PBEsol+DMFT run on Cr3FeCo4 in I4/mmm, tetragonal, +3% isotropic strain within the (001) plane finished: maximum dynamically screened moment of a d shell in the paramagnetic state = 1.228 μB, maximum equal-time d-shell moment = 2.125 μB, mass enhancement factor = 1.924